First-principles data

FeMnLaSi₂ (space group I4̄m2, #119), (100) slab, 7.9 Å film by r²SCAN -> density of states within about 0.2 eV of the Fermi level 0.457 states/eV per atom, spin polarisation near the Fermi level 11.86 %, largest spin moment on one atom 3.530 μB
Cu₂AgPt (space group I4/mmm, #139), (100) slab, 6.0 Å film by HSE03 (remark: doubtful) -> density of states within about 0.2 eV of the Fermi level 0.209 states/eV per atom
InAu₂SbBi₂, (112̄0)-oriented film, about 9 Å thick (on the ordered crystal's own axes) by SG4 (remark: doubtful) -> density of states within about 0.2 eV of the Fermi level 0.488 states/eV per atom
Pd₃Pt₂Fe₄ (space group C2/m, #12), (100) slab, 4.0 Å film by HSE -> density of states within about 0.2 eV of the Fermi level 0.336 states/eV per atom, spin polarisation near the Fermi level -22.90 %, largest spin moment on one atom 3.568 μB